First-principles data

Calculations on Ti2Nb2Si3Pd in Pmmm, orthorhombic with PBEsol yield a density of 6.625 g/cm³, a mean distance to the nearest neighbour of 2.606 Å, a lattice constant a of 3.561 Å, a lattice constant b of 4.261 Å, a lattice constant c of 7.802 Å and a mean distance from Nb to its 12 nearest neighbours of 2.770 Å.
Calculations on Ti2AlN in P63/mmc with r²SCAN yield a density of states within about 0.4 eV of the Fermi level of 0.426 states/eV per atom.
Calculations on PtTiSe2Te2 in P3m1, trigonal (2 + 2 superlattice) with PBEsol yield an energy of formation of -0.63 eV per atom.
With PBE, we obtain for Mn3Fe3Ge2 in P-6m2 (remark: doubtful: it includes the strain energy of another functional's geometry) an energy of formation of -0.04 eV per atom.
Calculations on Co2Pt2Fe3Mn in Amm2, orthorhombic with SevenNet-0 (machine-learned potential) (remark: doubtful: it relaxed to a cell whose proportions differ from the given one's by over 8%) yield a volume of 12.4 Å³ per atom.
Calculations on CsCl-type AgLi in Pm-3m, cubic with PBEsol yield a density of states within about 0.4 eV of the Fermi level of 0.295 states/eV per atom, a shear modulus (Hill average) of 14.28 GPa, a Young's modulus (Hill average) of 39.06 GPa, an elastic constant C11 of 52.89 GPa, an elastic constant C12 of 47.20 GPa and an elastic constant C44 of 35.14 GPa.
With r²SCAN, we obtain for In2B2N2SbAs in R3m, rhombohedral (2 + 2 superlattice) a volume of 16.1 Å³ per atom.
With BLYP, we obtain for PbTaS2 in P63/mmc, hexagonal (remark: doubtful: it includes the strain energy of another functional's geometry) an energy of formation of -0.79 eV per atom.
With PET-OMat-S+D3(BJ) (machine-learned potential), we obtain for a 2D sheet of bismuth(III) selenide (two layers, turned 180°, Se over Bi) a binding energy of the two layers of 0.334 J/m².
With PBE, we obtain for TiZrSr2O6 in P4/mmm, tetragonal (2 + 2 superlattice) a volume of 13.5 Å³ per atom.
With PBE+D3(BJ), we obtain for CdHgZn2S4 in P3m1 (1 + 1 superlattice) a mean electron mass of 0.11 electron masses.
With r²SCAN+D3(BJ), we obtain for a 2D sheet of iridium dioxide (two layers, parallel, O over a deeper O) a density of states within about 0.2 eV of the Fermi level of 0.840 states/eV per atom and a binding energy of the two layers of 0.386 J/m².
Calculations on CdSe in Fm-3m with PBEsol (remark: doubtful) yield a density of states within about 0.4 eV of the Fermi level of 0.188 states/eV per atom.
With HSE06, we obtain for a 2D sheet of tungsten diselenide (two layers, parallel, Se over Se) (remark: doubtful: the step to a band edge, which was taken from another method's bands, may not hold here) a calculated smallest direct gap of 2.213 eV.
With MACE-MPA-0 (machine-learned potential), we obtain for Zr2CSe MAX phase in P63/mmc, hexagonal a volume of 16.6 Å³ per atom.
Calculations on Ga2Al2P3As in Pm, monoclinic (2 + 2 superlattice) with PET-OMat-S (machine-learned potential) yield a volume of 21.5 Å³ per atom.